formula, space group, theory, net spin moment [μB/atom]
monoclinic Ba16AgCu15O24, No. 8, r2SCANh, 0.00